DFT results

crystal	symmetry	case	functional	remark	result
YPtSi2	P2_1/m	-	HSE06 hybrid DFT	-	average DOS within approximately ±0.4 eV of the Fermi level 0.271 states/eV per atom
ordered W0.5Mo0.5TeS0.5Se0.5	-	freestanding sheet	DFT (PBEsol)	-	enthalpy of mixing from the two-dimensional end members WMoS3Se and WMoTe3Se of the same structure type 6.336 meV atom⁻¹
AgZnGa	I4mm	In_Zn, 1 in 9	HSE06 hybrid DFT	doubtful	substitution energy E_sub 0.39 eV
huntite-type ErAl3B4O12	-	neutral V_B (site 1 of 2), 40-atom cell	RS-DDH	-	M_tot per cell 9 μ_B; maximum site-projected spin moment 2.977 μ_B
ordered Ta0.5Nb0.5N	P-6m2	-	DFT (PBEsol)	without LO-TO splitting	highest optical phonon frequency at Γ 619 cm^-1
ordered CdSe0.5Te0.5(100)	P4/nmm	4.2 Å film	vdW-DF3-opt2	doubtful: it includes the strain energy of another functional's geometry	specific surface energy 0.40 J/m^2
Ta2MoCo9	P-3m1	(0001) surface, 18.6 Å film	OFR2	doubtful: it includes the strain energy of another functional's geometry	specific surface energy 2.94 J/m^2
WTi2SiC4	Pm	neutral V_C (next to 2 Si and 2 W), 32-atom cell, from the pure elements	DFT (PBEsol)	-	energy of formation 1.46 eV
V7Pt	I4/mmm	Nb_V (next to 4 Pt and 10 V), 1 in 28	PET-OMat-S (machine-learned potential)	-	substitution energy E_sub 0.15 eV
VS2H	R3m	-	r2SCAN+D3(BJ)	-	optical transition energy (median) 3.820 eV
Pb2CdTe3(001)	Immm	19.9 Å film	DFT (PBEsol)	-	ionisation energy 4.39 eV
Ca2ZnO3	Cmc2_1	-	r2SCAN+D3(BJ)	-	ΔHf -2.63 eV/atom